Q: What does MACE-MPA-0 (machine-learned potential) give for Zr₂TiNi₄Ge₄ [Immm]?
A: The bulk modulus is 155 GPa.

Task: estimate the HSE06 result for BaSrGe₂N₄ [I-4].
Answer: electron effective mass 0.30 electron masses

Task: estimate the r2SCAN+rVV10 result for a 2D form of AlB₂N₃ [P6₃/mcm] (2L).
Answer: ionization energy 5.59 eV

Q: What does PBEsol give for Ge substituting for Sb in TiCu2Sb [P4/mmm] (1 in 8)?
A: The density of states within about 0.4 eV of the Fermi level is 0.477 states/eV per atom.